Computed values

Crystal & Symmetry & Theory & Result \\
\hline
cubic MgCo$_6$GaC$_2$ & Fm$\bar{3}$m, No. 225 & DFT-r2SCAN & bulk modulus 206 GPa \\
monoclinic Ag$_2$GaSe$_3$ & Cc, No. 9 & r2SCAN+rVV10 & shear modulus 9.2 GPa; Young's modulus 26.2 GPa; Poisson ratio 0.43; density 5.83 g/cm³; hydrostatic bulk modulus 59.2 GPa; universal anisotropy index 2.8 \\
orthorhombic Nb$_3$W$_2$Mo & Cmmm, No. 65 & DFT-r2SCAN & reflectance (450 nm) 55 %; reflectance (550 nm) 53 %; reflectance (633 nm) 58 %; reflectance (650 nm) 59 % \\
orthorhombic Y$_3$MgIn$_2$ & Cmmm, No. 65 & DFT-r2SCAN & interband ε2 (3 eV) 11; interband ε2 (5 eV) 5.2 \\